Cd₄S₃Se₃Zn₂ (P3m1) / PET-OMAD-S (machine-learned potential) / formation energy per atom -0.62 eV atom⁻¹
TiTaTe4 (P-3m1) / rVV10 (remark: doubtful: it includes the strain energy of another functional's geometry) / formation energy per atom -0.41 eV atom⁻¹
N₄TaV₃ (R-3m) / DFT (LDA) / formation energy per atom -1.63 eV atom⁻¹
IrMoRu₅W (Amm2) / SCAN (remark: doubtful: it includes the strain energy of another functional's geometry) / formation energy per atom -0.15 eV atom⁻¹
C₂N₃Nb₂Ti₃ (R3m) / DFT-PBE / formation energy per atom -1.18 eV atom⁻¹
HfN₂W (P-6m2) / LAK (remark: doubtful: it includes the strain energy of another functional's geometry) / formation energy per atom -0.75 eV atom⁻¹
GeN₄SiZn₂ (Pc) / PBE+D3 (remark: doubtful: it includes the strain energy of another functional's geometry) / formation energy per atom -0.56 eV atom⁻¹
SnSTe (R3m) / PBE+D3(BJ) / formation energy per atom -0.12 eV atom⁻¹